(11-20)-oriented CdInAsS surface (space group R3m, No. 160), 10.6 Å film / r2SCAN meta-GGA / ionization potential 5.55 eV
Ta2W2O11 (space group R-3m), sheet, 1 layer / DFT (PBEsol) / ionization potential 8.85 eV
Na2CrO4 (space group I-42m), (100) surface, 8.3 Å film / WC / ionization potential 6.56 eV
HgSe (space group Pnma, No. 62), isolated sheet, 2 layers / HISS / ionization potential 5.79 eV [experiment: HgSe (F-43m): ionisation energy = 5.8 eV (photoelectric threshold)]